DFT results

Calculations on the isolated neutral Tc–Re diatomic system (unrestricted formalism, lowest electronic state obtained) with scalar-relativistic PBE0 (remark: unlike r2SCAN's) yield a 2M_S at R = 0.6 Å of 2.